Calculated properties

* K6 Nb1 O16 Ta1 in No. 5: PBE cell volume per atom 16.0 Å³ per atom
* Co1 Rh1 in No. 187, (10-10) biaxial strain, ε = -1.2%: PBEsol cell volume per atom 12.1 Å³ per atom
* Al3P2As in P3m1, -1% uniaxial strain along [0001]: GFN1-xTB (tight binding) cell volume per atom 21.3 Å³ per atom
* Fe1 La1 O6 Sr2 in No. 148: PET-OMat-S (machine-learned potential) cell volume per atom 14.4 Å³ per atom